DFT results

According to DFT-PBEsol, AgRh3Sr2Sb4 in P-4m2, No. 115 has a formation energy of -0.6 eV/atom.